Simulation summary

surface step CH3CCHC(CH2)O* + O* → CH3CCHC(CH)O* + OH* on the (321) face of molybdenum by r2SCAN+rVV10//rev-vdW-DF2 (remark: the same calculation in rev-vdW-DF2 missed its lab check) -> activation barrier with respect to the separately adsorbed reactants 1.41 eV
reaction Ru(chd)(CO)3* + O* → Ru(CO)3* + cyclo[CH(O)CH2CH2CHCHCH]* on Ru(10-15), chd: 1,3-cyclohexadiene by r2SCAN+rVV10//rev-vdW-DF2 (remark: the same calculation in rev-vdW-DF2 missed its lab check; the barrier may be far too high, as the path may not begin at the reactant's lowest pose; only an estimate, as no saddle converged) -> activation barrier with respect to the separately adsorbed reactants 2.85 eV
H transfer from adsorbed H2O to adsorbed acac, giving Hacac* + OH*, on Rh(211), Hacac: acetylacetone (enol), acac: acetylacetonate by RPBE//rev-vdW-DF2 -> activation barrier with respect to the separately adsorbed reactants 0.22 eV
surface step NH3* + F* → NH2* + HF* on the (211) face of iridium by rev-vdW-DF2 (remark: this method missed its lab check; a lower minimum lies just before the saddle) -> activation barrier with respect to the separately adsorbed reactants 0.80 eV
elementary step MoI4(ads) + H(ads) → MoI3(ads) + HI(ads) on tetragonal MoSi2(112) with Si termination by RPBE//rev-vdW-DF2 (remark: close to its periodic image, so may depend on the cell's size; further bonds break past the saddle) -> activation barrier with respect to the separately adsorbed reactants 1.83 eV
conversion of the adsorbates Al(CH3CH(CH2)CH3)3F and IrF5 into the adsorbates Al(CH3CH(CH2)CH3)2F and Ir(CH3CH(CH2)CH3)F5 on IrAl(110) terminated by a mixed Al–Ir layer by r2SCAN+rVV10//rev-vdW-DF2 (remark: the same calculation in rev-vdW-DF2 missed its lab check; a bond is so stretched that an adsorbate may be little more than its pieces; the path may rise further; the barrier may be far too high, as the path may not begin at the reactant's lowest pose; the path may not begin at the reactant's pose; only an estimate, as no saddle converged) -> activation barrier with respect to the separately adsorbed reactants 3.01 eV
surface step W(CH3)* + O* → W(CH2)* + OH* on the (110) face of tungsten by rev-vdW-DF2 (remark: this method missed its lab check) -> activation barrier with respect to the separately adsorbed reactants 1.34 eV
the reaction Al(C2H5)2* + TiF4* → Al(C2H5)2F* + TiF3* on Al-terminated Al3Ti(110) by rev-vdW-DF2 (remark: this method missed its lab check; further bonds break past the saddle) -> activation barrier with respect to the separately adsorbed reactants 0.63 eV